DFT results

We ran r2SCAN on W2C (space group Pbcn) and found that its electric field gradient Vzz at W is -14.8 ×10²¹ V/m², its EFG asymmetry (W) is 0.44, its electric field gradient Vzz at C is 0.25 ×10²¹ V/m² and its EFG asymmetry (C) is 0.67.
We ran r2SCAN on Ba3Al2Si3 (space group Cmcm) and found that its electric field gradient Vzz at Al is 0.86 ×10²¹ V/m², its EFG asymmetry (Al) is 0.42, its absolute value of eQV_zz/h at the aluminum nucleus is 3.04 MHz and its highest Al NQR frequency is 0.883 MHz.
We ran r2SCAN on U6Fe16Si7C (space group Fm-3m) and found that its U local moment is -1.78 μ_B and its C local moment is 0.27 μ_B.
When Ir2CrGa (space group P4/mmm) is calculated with r²SCAN + SOC, the Cr orbital moment for magnetization along the c axis is 0.030 μ_B and the Cr orbital magnetic moment (spin quantization axis along a) is 0.068 μ_B.
When InAlS3 (space group Cmc21) is calculated with r²SCAN+rVV10, the average electron effective mass is 0.62 m_e.
We ran r²SCAN shifted to the HSE06 gap on GdAgZnP2 (space group P3m1) and found that its n(E ⊥ c) at 589 nm is 4.93 and its refractive index along the c axis at 589 nm is 5.11.
When LaAgAu (space group Immm) is calculated with r2SCAN, the CIELAB lightness L* is 80, the redness (a*) is 0.00, the b* value is 7 and the chroma (C*ab) is 7.
When Ba5Au2N2 (space group C2/m) is calculated with r²SCAN+rVV10, the maximum ρλ over the transport axes is 87.2 ×10⁻¹⁶ Ω m².
We ran r²SCAN+rVV10 on Pb(HF)2(AsF6)2 (space group P-1) and found that its average partial charge on lead by Bader partitioning is 1.71 e, its average partial charge on arsenic by Bader partitioning is 3.26 e, its average partial charge on hydrogen by Bader partitioning is 0.76 e and its average partial charge on fluorine by Bader partitioning is -0.70 e.
When Sm2Ru5Ga9 (space group I4/mmm) is calculated with r2SCAN, the minimum Ru–Ga interatomic distance is 2.42 Å and the minimum Sm–Ga interatomic distance is 3.00 Å.
We ran r2SCAN on Am4NiCu3 (space group Pm) and found that its average partial charge on americium by Bader partitioning is 0.87 e, its average partial charge on nickel by Bader partitioning is -0.99 e and its average partial charge on copper by Bader partitioning is -0.83 e.
When K2Tl2MnCl6 (space group C2/m) is calculated with r²SCAN+U+rVV10, the heat of formation is -1.65 eV/atom.
We ran r2SCAN on La2Ir4GaSi3 (space group P-4m2) and found that its average partial charge on lanthanum by Bader partitioning is 1.62 e, its average partial charge on iridium by Bader partitioning is -1.52 e, its average partial charge on gallium by Bader partitioning is 0.50 e and its average partial charge on silicon by Bader partitioning is 0.78 e.
When Sc8Zr2In (space group C2/m) is calculated with r2SCAN, the magnetization M is 0.20 Bohr magnetons per atom.
We ran r2SCAN on CaAsP2 (space group P-1) and found that its interband contribution to ε2 at 0.5 eV is 0.77, its interband contribution to ε2 at 0.75 eV is 0.58, its interband contribution to ε2 at 1 eV is 0.56, its interband contribution to ε2 at 1.25 eV is 1.0, its interband contribution to ε2 at 1.5 eV is 5.0 and its interband contribution to ε2 at 2 eV is 7.1.
When Ti2MnPt2CuGa2 (space group P-4m2) is calculated with r2SCAN, the average partial charge on titanium by Bader partitioning is 1.43 e, the average partial charge on manganese by Bader partitioning is 0.30 e, the average partial charge on platinum by Bader partitioning is -1.67 e, the average partial charge on copper by Bader partitioning is -0.25 e and the average partial charge on gallium by Bader partitioning is 0.22 e.
We ran r2SCAN on YRhPO (space group P4/nmm) and found that its Y 4d partial density of states at the Fermi level per eV per Y atom is 0.14, its Rh 4d partial density of states at the Fermi level per eV per Rh atom is 0.84, its P 3p partial density of states at the Fermi level per eV per P atom is 0.43 and its O 2p partial density of states at the Fermi level per eV per O atom is 0.032.
We ran r²SCAN+rVV10 on Tl2EuCl8 (space group P2/c) and found that its calculated electronic band gap Eg with SOC included is 0.00 eV.
When LiGd(CN2)2 (space group P21/m) is calculated with r2SCAN, the density of states effective mass for electrons is 18 m_e, the conduction-band effective DOS at 300 K is 1.9e+21 cm^-3, the energy separation to the next conduction band of the same spin is 0.00 eV, the hole effective mass mh* is 1.2 m_e, the hole DOS effective mass is 1.3 m_e and the effective density of states in the valence band at 300 K is 3.6e+19 cm^-3.
We ran r2SCAN on Zn5Ga12Al2 (space group C2/m) and found that its heat of formation is 0.11 eV/atom.
We ran r2SCAN on Sc4Ni3Pt (space group R-3m) and found that its reflectivity at 450 nm is 35 %, its reflectivity at 550 nm is 33 %, its reflectivity at 633 nm is 43 % and its reflectivity at 650 nm is 45 %.
When Li3Bi2PuS6 (space group C2/m) is calculated with HSE06, the calculated energy gap is 2.51 eV.
When Y2RhSnSi (space group C2/m) is calculated with r2SCAN, the heat of formation is -0.99 eV/atom.
We ran r2SCAN on Sc3RhGa3Si2 (space group P-62m) and found that its electric field gradient Vzz at Sc is 1.35 ×10²¹ V/m², its EFG asymmetry (Sc) is 0.03, its absolute value of eQV_zz/h at the scandium nucleus is 7.20 MHz, its highest Sc NQR frequency is 1.54 MHz, its electric field gradient Vzz at Rh is 3.92 ×10²¹ V/m² and its EFG asymmetry (Rh) is 0.00.
When LiCdBO3 (space group P-1) is calculated with r2SCAN, the average partial charge on lithium by Bader partitioning is 0.90 e, the average partial charge on cadmium by Bader partitioning is 1.32 e, the average partial charge on boron by Bader partitioning is 2.41 e and the average partial charge on oxygen by Bader partitioning is -1.54 e.
When Y3Si3O10F (space group P21/c) is calculated with HSE06, the calculated minimum direct band gap is 7.07 eV and the calculated electronic band gap Eg with SOC included is 7.05 eV.
We ran r2SCAN on Zr4SiAs (space group P4/mcc) and found that its mean interband ε″ (800–2500 nm) is 34.
When NbNi4Al (space group C2/m) is calculated with r2SCAN, the interband contribution to ε2 at 3 eV is 28 and the interband contribution to ε2 at 5 eV is 8.3.
When BaPt2Ge (space group Pnma) is calculated with r2SCAN, the DOS at EF with SOC is 0.45 per eV per atom.
We ran r2SCAN on ZnGa6Sn2 (space group C2/m) and found that its σ_abs/V for a small spherical nanoparticle in water at λ = 400–700 nm is 7.4 μm²/μm³ and its σ_abs/V for a small spherical nanoparticle in water at λ = 700–1350 nm is 2.0 μm²/μm³.
When Cu5ZnAl (space group Cmcm) is calculated with r2SCAN, the heat of formation is -0.06 eV/atom.
We ran HSE06 on BaMg(SeO4)2 (space group R-3) and found that its calculated minimum direct band gap is 5.97 eV and its calculated electronic band gap Eg with SOC included is 5.91 eV.